hybrid DFT (HSE06) run on KTeO₃ [I4] finished: calculated smallest valence-to-conduction band separation at the same k-point = 2.61 eV
phonons alone in PBEsol, at 300 K run on YB₂C₂ [P4/mbm] finished: electron mean free path λ (300 K) = 11.2 nm
DFT (r2SCAN) run on Na₁₂Mg₈GeTe₁₂ [Im3̄] finished: modulus of rigidity = 12 GPa, Young modulus = 30 GPa
DFT (r2SCAN) run on (111̄) LiDy₂VO₆ surface [Pm] (remark: may be polar) finished: surface formation energy = 0.92 J/m2